First-principles data

* TiTa2SnS8 (P2/m, No. 10): rVV10 energy of formation -1.02 eV per atom
* InAl3P3As (P3m1, No. 156): PBEsol bulk modulus 77 GPa
* Y2Mn2Ga2B (C2/m, No. 12), under biaxial strain of +1% in the (100) plane: SOGGA density of states within about 0.2 eV of the Fermi level 0.653 states/eV per atom
* KTlO (C2/m): PBEsol hole mass (harmonic mean over directions) 1.513 m_e